Q: What does PET-MAD-S 1.6+D3(BJ) (machine-learned potential) give for YScN2 (P4/nmm)?
A: The lowest optical phonon at the zone centre (negative if imaginary) is 136.2 cm⁻¹.

Task: estimate the optB86b-vdW result for the (001) surface plane of orthorhombic distrontium copper trioxide (Sr₂CuO₃) (Immm, No. 71) (12.5 Å film) (remark: doubtful: it includes the strain energy of another functional's geometry).
Answer: surface energy 0.80 J/m2

Task: estimate the HSE06 result for cubic ordered Ba₀.₇₅Sr₀.₂₅S (Pm-3m, No. 221) (remark: doubtful: it includes the strain energy of another functional's geometry).
Answer: energy of mixing from SrS and BaS in the Fm-3m structure 27.40 meV/atom

Task: estimate the AM05 result for monoclinic WHfO₄ (Pc, No. 7).
Answer: density of states within about 0.4 eV of the Fermi level 0.360 states/eV per atom

Task: estimate the PBE result for a 2D sheet of zirconium(IV) sulfide (ZrS₂).
Answer: ionization energy 6.31 eV

Q: What does MACE-MPA-0 (machine-learned potential) give for tetragonal NbTaNa₂O₆ (P4mm, No. 99)?
A: The volume is 12.9 Å³/atom.

Q: What does LDA give for orthorhombic NiFeSi₂ (010) (Pmn2₁, No. 31) (15.9 Å film) (remark: doubtful)?
A: The calculated band gap is 0.00 eV.

Task: estimate the PBE+D3(BJ) result for a 2D sheet of rhombohedral ZnGeBr₆ (R3, No. 146) (2 layers).
Answer: ionization energy 6.90 eV

Task: estimate the r2SCAN result for cubic SnZn₄SiO₈ (F-43m, No. 216).
Answer: density 5.986 g/cm³, mean distance to the nearest neighbour 1.876 Å, lattice constant a 8.411 Å and mean distance from Zn to its 6 nearest neighbours 2.111 Å

Task: estimate the SevenNet-l3i5 (machine-learned potential) result for rhombohedral ordered Ga₀.₅Al₀.₅Sb (11-20) (R3m, No. 160) (4.4 Å film).
Answer: surface energy 0.40 J/m2

Task: estimate the r2SCAN result for a 2D sheet of alpha-lead monoxide (1 layer).
Answer: ionization energy 4.82 eV

Task: estimate the PBE0@PBE result for a 2D sheet of orthorhombic ordered SnS₀.₅Se₀.₅ (Pmc2₁, No. 26) (3 layers).
Answer: calculated band gap 1.85 eV

Q: What does r²SCAN+SOC give for triclinic Mo₂Ti₁₀Zr₃N₁₅ (P1, No. 1) (close pair) (remark: doubtful: it includes the strain energy of another functional's geometry)?
A: The interaction energy of the pair (negative for attraction) is 0.088 eV.

Task: estimate the PBE result for hexagonal TlLiGe (10-10) (P6₃mc, No. 186) (15.6 Å film).
Answer: density of states within about 0.2 eV of the Fermi level 0.202 states/eV per atom

Q: What does PBE give for orthorhombic WCoP (010) (Pnma, No. 62) (7.5 Å film)?
A: The density of states within about 0.2 eV of the Fermi level is 0.993 states/eV per atom.

Task: estimate the RPBE result for tetragonal ordered Hf₀.₅Ti₀.₅N (110) (P4/mmm, No. 123) (6.6 Å film) (remark: doubtful: it includes the strain energy of another functional's geometry).
Answer: surface energy 1.00 J/m2